We ran r²SCAN on Pt₅Cr (Cmmm) and found that its computed band-gap energy is 0.0 eV.

When D023-ZrGa3 (I4/mmm) is calculated with r²SCAN, the width of the spectral range with hyperbolic behavior is 0.00 eV, the C*_ab is 2, the CIE 1976 lightness (L*) is 82, the a* is -2, the CIELAB yellow-blue coordinate b* is 0.0 and the lowest plasma energy E_p over electric-field directions is 3.65 eV.

When rock-salt MgS (Fm-3m) (carriers: holes) is calculated with PBEsol, with HSE06's band energies, the hole mobility along the highest-mobility axis (full matrix elements) is 18 cm² V⁻¹ s⁻¹, the μ(m*_DOS/m_0)^(3/2) for holes is 55 cm² V⁻¹ s⁻¹, the hole momentum relaxation time is 12 fs, the magnitude of the Seebeck coefficient at a hole concentration of 10¹⁸ cm⁻³ in that model is 550 μV/K, the ρ_acoustic/ρ_total for holes, to the nearest 5% is 15 % and the hole DOS effective mass from the HSE06 band structure is 2.12 m_0.

When NaSi₂N₃ (Cmc2₁) is calculated with an independent-particle absorption spectrum (r2SCAN, shifted to G0W0's gap) (remark: by direct transitions alone, 0.77 eV above the indirect gap), the absorption onset (α = 1 μm⁻¹) is 7.33 eV.

We ran an index that was given by hand on GaV₂C (P6₃/mmc) (gap: HSE06) (remark: with an index that was given by hand) and found that its mask ΔBF between two pitches is 12.9 nm, its absorber thickness for OD = 3 at λ = 193 nm is 36 nm, its contrast for dense lines and spaces on the mask is 90.7 %, its n (film, λ = 193 nm) is 1.10 and its k_film(193 nm) is 3.05.

When the (010) surface of ScTa(PO4)2(SO4) (Cc) is calculated with r²SCAN, the E_surf is 1.1 J m-2.

When an Al₅Ag₃Ba(010) slab (Cmcm) is calculated with GGA-PBEsol, the E_surf is 1.0 J m-2.

When Sn₂Rb₂O₃ (R3̄m) is calculated with Boltzmann equation in r2SCAN+rVV10, the r2SCAN Boltzmann-equation mean phonon linewidth relative to frequency at 300 K is 9.30 %.

When cubic BAs is calculated with DD-RSH-CAM with spin-orbit coupling, the computed excess of the smallest direct bandgap over the fundamental bandgap at the DD-RSH-CAM level is 2.21 eV.

We ran r²SCAN on ScDyCaSe₄ (P2/m) and found that its D_calc is 4.90 g/cm³ and its signed distance to the hull of all other phases (positive above) is 5 meV atom⁻¹.

We ran r2SCAN+rVV10 on PbSc₃B (Pm3̄m) and found that its modulus of elasticity in shear is 74 GPa and its Young's modulus is 172 GPa.

We ran r2SCAN+U on GdY3V4O16 (C222) (remark: the magnetic order is undecided) and found that its maximum on-site magnetic moment is 6.88 μ_B, its J_s is 0.25 T and its energy of the lowest non-ferromagnetic order relative to the ferromagnetic state is 0.0 meV per magnetic atom.

We ran HSE on Sr₆YAlB₆O₁₈ (R3̄) and found that its computed smallest direct band-gap energy E_g,dir is 6.77 eV, its D_calc is 4.23 g/cm³ and its signed distance to the hull of all other phases (positive above) is -5 meV atom⁻¹.

When VNiO₃ (P1̄) is calculated with HSE06, on the structure from r2SCAN+U, of the electrons alone, at long wavelengths, the birefringence δ is 0.249 and the index of refraction (n) is 2.392.

We ran HSE on CaZn4Se5 (P3m1) and found that its volume per atom is 25 Å3/atom.

When TlCd₃Sr₄ (I4/mmm) is calculated with r²SCAN, the modulus of elasticity in shear is 18 GPa and the Young's modulus is 45 GPa.